Simulation summary

reaction HCOOH* → COOH* + H* on Ru(0001) precovered with 0.6 p-cymene per nm², 1.59 nm² cell, cymene: p-cymene / rev-vdW-DF2 / C-H distance in the transition state (breaking bond) 1.37 Å / magnitude of the transition state's imaginary frequency (rigid slab) 365 cm-1 / net Bader charge on the adsorbate in the transition state -0.59 e / zero-point correction to the forward barrier -0.13 eV
the reaction Rh(C2H4)2(acac)* → Rh(CH3C(O)CHC(CH2)O)(C2H4)2* + H* on Rh(111) precovered with 10.2 Si per nm², 1.57 nm² cell, acac: acetylacetonate / rev-vdW-DF2 (remark: the surface itself rearranges) / C-H distance in the transition state (breaking bond) 1.87 Å / magnitude of the transition state's imaginary frequency (rigid slab) 408 cm-1 / net Bader charge on the adsorbate in the transition state -2.70 e / zero-point correction to the forward barrier -0.18 eV